Calculated properties

MACE-MPA-0 (machine-learned potential) predicts that TaNbVW [F-43m] has a bulk modulus of 220 GPa. DFT-PBEsol gives Sc₂HfO₂ [Immm] a bulk modulus of 159 GPa. PET-OMAD-S (machine-learned potential) predicts that AuScS2 [R-3m] has a bulk modulus of 66 GPa. MACE-MPA-0 (machine-learned potential) predicts that YHfAl [P4/nmm] has a bulk modulus of 75 GPa. DFT-PBEsol predicts that TaMo₄N₅ [Amm2] has a bulk modulus of 374 GPa. vdW-DF2 predicts that Na₂CdOTe [P4/mmm] has a bulk modulus of 41 GPa. DFT-r2SCAN predicts that Ba₂AuP [Fm-3m] has a bulk modulus of 42 GPa. DFT-PBEsol predicts that Ba₂NiCu [R3m] has a bulk modulus of 19 GPa. PET-MAD-S 1.6 (machine-learned potential) predicts that ordered Cd₀.₅Hg₀.₅S₀.₇₅Se₀.₂₅ [Pmm2] has a bulk modulus of 54 GPa. DFT-PBEsol gives TiFe₂Pb [Fm-3m] a bulk modulus of 191 GPa. HISS gives MgCdGe2P3As [P1] a bulk modulus of 76 GPa. DFT-PBEsol gives sodium aluminum molybdate [P-3m1] a bulk modulus of 52 GPa. optB88-vdW gives Sr₂PBr [I4₁/amd] a bulk modulus of 35 GPa. PET-OMat-S (machine-learned potential) gives ordered Zr₀.₅Ti₀.₅VN [Pm] a bulk modulus of 194 GPa. PET-MAD-S 1.6 (machine-learned potential) gives SrBaNI [P-3m1] a bulk modulus of 41 GPa. PET-OMat-S (machine-learned potential) gives Zn2SnSe4 [I-42m] a bulk modulus of 30 GPa. DFT-PBEsol gives Y2ZnAl [P4/mmm] a bulk modulus of 68 GPa. PET-MAD-S 1.6 (machine-learned potential) predicts that TlGaCl₅F [P1] has a bulk modulus of 31 GPa. DFT-PBEsol gives CuIn₂ [Fm-3m] a bulk modulus of 71 GPa. HSE12s predicts that Ti₄AlC₂S [P-6m2] has a bulk modulus of 175 GPa. MACE-MPA-0 (machine-learned potential) predicts that Ru₄CuAl₅ [P-6m2] has a bulk modulus of 156 GPa. PET-OMAD-S (machine-learned potential) predicts that W₂IrRh [Cmmm] has a bulk modulus of 303 GPa. DFT-PBEsol gives Li₂AlO₂F [P-3m1] a bulk modulus of 124 GPa. HISS predicts that YScAs2O8 [I-4m2] has a bulk modulus of 156 GPa.